C4H6N2Te2Ge (No. 59), at 1 GPa
functional: evGW@r²SCAN
theoretical band gap: 5.39 eV

Ga2Sb4N3P3 (No. 156)
functional: optB88-vdW
theoretical band gap: 0.00 eV

cobalt metastannate (No. 148), -3% uniaxial strain along [0001]
functional: BEEF-vdW
remark: doubtful: the gap is so narrow that the bands may be crossed or inverted
theoretical band gap: 0.10 eV

SnPtO4 (Cmmm), +0.75% biaxial strain in the (100) plane
functional: HSE06
theoretical band gap: 1.44 eV